DFT results

the gas-phase dissociative electron attachment e⁻ + NMe2Pr → CH2NMe2⁻ + C2H5 (parent molecule: N,N-dimethylpropylamine) was studied in B2GP-PLYP-D3(BJ)//ωB97X-D3(BJ) (remark: not checked against measurements), where its thermochemical threshold Eth(0 K) equals 3.62 eV.

One N2 molecule in amorphous Si2N2O network (at one cell's bottleneck, in a ring of 6 Si, 5 N and 1 O atoms, centred 1.83 Å from the nearest atom of the undisturbed glass, closest contact N to N 2.33 Å, at the transition state) was studied in r2SCAN+rVV10 (remark: a learned potential made the glass; for the intact gas, which may also react with the glass), where its highest harmonic frequency from the guest-only partial Hessian equals 2410 cm⁻¹, its harmonic wavenumber ν̃ of the 2nd highest guest mode in a rigid glass matrix equals 430 cm⁻¹, its 3rd highest harmonic frequency from the guest-only partial Hessian equals 310 cm⁻¹, its 4th highest guest harmonic frequency in the frozen-host approximation equals 280 cm⁻¹ and its 5th highest guest harmonic frequency in the frozen-host approximation equals 230 cm⁻¹.

Within DD-PBE0, a water molecule taken up intact or as two OH groups by amorphous InGaZnO4 formed by cooling at 270 kelvin per picosecond (at a site beside a void where it rests at charge 0 as two hydroxyls, with O bonded to Zn at 2.12 Å, In at 2.20 Å, In at 2.26 Å, and O bonded to Zn at 1.92 Å, In at 2.10 Å, Fermi level at the conduction band minimum, against water vapour) (remark: a learned potential made the glass; not checked against measurements, and a related check on crystals missed; without dispersion; one site in one model) is found to have a formation energy in charge state 0 of -1.77 eV.

Within LC-ωPBE-D3(BJ)/SMD//B3LYP-D4, the aqueous cleavage of the Si-C bond of Si(OH)3-CH2NH2 (a cluster model of a low-k film, as made or after a plasma) by HF2⁻ (3 further explicit waters, etchant at 1 mol/L, associative path) (remark: this method missed its lab check; B3LYP-D4 and ωB97M-V disagree, so the saddle may be misplaced) is found to have an activation free energy at 25 °C (largest rise from the reactants or any earlier minimum) of 120.3 kJ/mol and a log10 of the per-bond transition state theory rate in s⁻¹ at 25 °C in 1 M etchant of -8.3.

Within PBE0-D3(BJ), gaseous [LiEt]2 is found to have a shortest Li-C bond length (center to ligand) of 2.095 Å, a longest Li–C coordination distance at the Li center of 2.112 Å, a central Li atomic charge from intrinsic atomic orbitals of 0.82 e, a Q_Bader of the central Li of 0.88 e and a through-space distance between the two central atoms of 2.167 Å.

Within ωB97M-V//ωB97X-D3(BJ), removal of a neutral NH2 fragment from Ta(NH2)4⁺ in vacuum to leave Ta(NH2)3⁺ (remark: not checked against measurements) is found to have a 0 K dissociation energy of 4.58 eV.

The reaction Y(CH3)* + 2 F* → Y vacancy + YF2(CH3)(g) at a top Y atom (originally bonded to 3 O and 3 F) on bixbyite-structure Y2O3(111) fluorinated to 3.1 F per nm² (1.94 nm² supercell) was studied in ωB97M-V//r2SCAN+rVV10 (remark: not checked against measurements), where its desorption energy of the volatile etch product equals 8.73 eV.

the reaction SiH3Br* → SiH3* + Br* on Si-terminated C54-TiSi2(111) precovered with 17.6 Si per nm² (1.36 nm² cell) was studied in harmonic transition-state theory on rev-vdW-DF2 (remark: this method missed its lab check on clean surfaces' barriers; the surface itself rearranges; the layer rearranges into a lower form than its reference; the layer has a lower arrangement that the search missed; counts from the reactant's rearranged layer; the search may have missed a lower arrangement of the layer), where its lg(k_fwd/s⁻¹) at 200 °C equals 8.6, its lg(k_fwd/s⁻¹) at 300 °C equals 9.1, its lg(k_fwd/s⁻¹) at 400 °C equals 9.5 and its log₁₀(k_−1/s⁻¹), reverse step, per site with θ = 1 for each reacting adsorbate, T = 300 °C equals -4.5.

the aqueous cleavage of the B-O bond of [B(OH)2F-OSiH3]⁻ (a cluster model of borosilicate glass) by H3PO4 (3 further explicit waters, etchant at 1 mol/L, dissociative path) was studied in LC-ωPBE-D3(BJ)/SMD//B3LYP-D4 (remark: this method missed its lab check), where its activation free energy at 25 °C (largest rise from the reactants or any earlier minimum) equals 39.4 kJ/mol and its log10 of the per-bond transition state theory rate in s⁻¹ at 25 °C in 1 M etchant equals 5.9.

the aqueous cleavage of the Si-H bond of SiH(SiH3)2-H (a cluster model of silicon) by HF with H3O⁺ (adduct-free direct pathway, 1 M etchant as a preformed complex, 3 added explicit waters) was studied in PBE0-D3(BJ)/SMD//B3LYP-D4 (remark: this method missed its lab check), where its G_rel of the reactant complex (RC) at 25 °C, with the infinitely separated reactants set to zero equals 29.7 kJ/mol, its G(TS) − ΣG(isolated reactants) at 25 °C for Si–F formation and Si–H scission with transfer of 3 H equals 99.1 kJ/mol and its ΔG(separated reactants → product complex) at 25 °C equals -16.3 kJ/mol.

initially bare RuAl(110), after adsorbing 8.0 Br per nm² (1.00 nm² cell) was studied in r2SCAN+rVV10 (remark: r2SCAN+rVV10's magnetism here may be an artefact), where its mean net atomic charge (Bader) before modification, surface Ru that gains 2 added Br neighbours equals -1.83 e, its mean QTAIM (Bader) atomic charge of surface Ru in the modified surface, 2 added Br attached equals -1.36 e, its initial mean bond distance to back-bonded Al neighbours, intact bonds, for surface Ru that takes up 2 added Br equals 2.577 Å and its avg. Ru-Al back bond length, modified surface, intact bonds, surface Ru with 2 added Br equals 2.612 Å.

Within r2SCAN with semicore states, an O atom (bonded to 3 In and 1 Ga at 1.88 to 2.42 Å) in amorphous In-Ga-Zn oxide (In:Ga:Zn = 3:1:2) (defect-free, quenched sample 6) (remark: such values missed their lab check; a learned potential made the glass) is found to have an oxygen-17 quadrupolar coupling C_Q of 2.79 MHz.